DFT results

| Compound | System | Method | Remark | Result |
|---|---|---|---|---|
| freestanding (111)-oriented ZrO$_{2}$ thin film 3 cation layers thick, cut from the ferroelectric orthorhombic Pca2_1 phase | polar axis ∥ c, surface O-to-F exchange (2 F per O) at a coverage of 4 exchanged O per 46 Å² on each face | r2SCAN+rVV10 | not checked against measurements; it may have no barrier to the lower form; only metastable; the k-mesh can miss a band edge | ionisation energy (polarization's positive face) 9.46 eV; ionisation energy (polarization's negative face) 9.97 eV; electron affinity (polarization's positive face) 4.76 eV; electron affinity (polarization's negative face) 5.27 eV; theoretical band gap (counting any surface states) 4.70 eV |
| amorphous In-Ga-Zn oxide (In:Ga:Zn = 4:1:1) | O atom (bonded to 4 In at 2.15 to 2.22 Å), defect-free, quenched sample 1 | LAK on r2SCAN geometries | such values missed their lab check; a learned potential made the glass | quadrupole coupling C_Q of ¹⁷O -1.78 MHz |
| non-crystalline In-Ga oxide of metal composition In:Ga = 3:1 | O atom (bonded to 2 In and 1 Ga; 2.78 Å from the defect) at interstitial H (charge -1; as a hydroxyl; nearest metals In at 2.6 Å, In at 2.6 Å, In at 3.2 Å, Ga at 3.2 Å and In at 3.3 Å) | LAK on r2SCAN geometries | such values missed their lab check; a learned potential made the glass; it may ionize in a larger cell; metals trap two of the electrons, and in HSE06 such forms are almost never as stable as charge +1 | quadrupole coupling C_Q of ¹⁷O 5.38 MHz |
| non-crystalline Ga-Zn oxide of metal composition Ga:Zn = 1:1 | O atom (bonded to 2 Ga and 1 Zn; 3.41 Å from the defect) at an O vacancy holding one H (charge +1; as H on metal; the missing O was bonded to 2 Ga and 2 Zn; nearest metals Zn at 1.6 Å, Zn at 1.9 Å, Ga at 3.1 Å, Zn at 3.1 Å and Ga at 3.2 Å) | DFT (r2SCAN) | such values missed their lab check; a learned potential made the glass; includes a lasting rearrangement of the glass | quadrupole coupling C_Q of ¹⁷O 5.14 MHz; field-gradient asymmetry η 0.38 |
| the gas-phase dissociative ionization e⁻ + CH2I2 → CH2I + I⁺ + 2 e⁻ | - | r2SCAN-D4//ωB97X-D3(BJ) | - | thermochemical threshold energy at 0 K 12.36 eV |
| low-density non-crystalline InGaZnO$_{4}$ (mass density 5.53 g/cm³) | O atom (bonded to 2 Ga and 1 Zn; 3.51 Å from the defect) at an O vacancy (charge 0; the missing O was bonded to 2 Ga and 2 Zn; nearest metals Ga at 1.2 Å, Zn at 1.8 Å, Zn at 1.9 Å, Ga at 2.6 Å and Ga at 2.9 Å) | DFT (r2SCAN) | such values missed their lab check; a learned potential made the glass | quadrupole coupling C_Q of ¹⁷O 4.90 MHz; field-gradient asymmetry η 0.56 |
| elementary step CCHCHCHCHC* → 2CHCHC* on the Ir(111) surface | - | harmonic transition-state theory on RPBE//rev-vdW-DF2 | - | log10 of the forward rate constant in s⁻¹ (200 °C) -3.2; log10 of the forward rate constant in s⁻¹ (300 °C) -0.2; log10 of the forward rate constant in s⁻¹ (400 °C) 1.9; log10 of the backward rate constant in s⁻¹ (300 °C, per site at unit coverages) 3.4 |
| Cl⁺ fragment ion production via e⁻ + InCl$_{2}$(NC$_{4}$H$_{8}$) → InCl(NC$_{4}$H$_{8}$) + Cl⁺ + 2e⁻ in the gas phase | ligand: pyrrolidino | ωB97M-V//ωB97X-D3(BJ) | not checked against measurements | thermochemical threshold energy at 0 K 16.63 eV |